Simulation summary

## Cs8Bi2S in Immm
r2SCAN+rVV10 results
V/N: 48.3 Å3/atom

## Pt7V in I4/mmm
r²SCAN results
saturation magnetization: 0.12 T
spin polarisation P(E_F): 32 %